bare (0001) β-Si3N4, surface Si atom (bonded to 3 N, and to O of the adsorbate; 0.2 Å below the adsorbate-free surface's top heavy atom) beside reacted AlMe2(OiPr) (split into Al (on N), 2 × CH3 (on Si) and C3H7O (on Si)), coverage 0.67 per nm²
functional: r2SCAN+rVV10
remark: the surface is metastable, as it has a lower form; other products may be lower
Si-N bond length (min): 1.71 Å
longest Si-N bond distance: 1.77 Å
Si(surface)-O(adsorbate) bond distance: 1.62 Å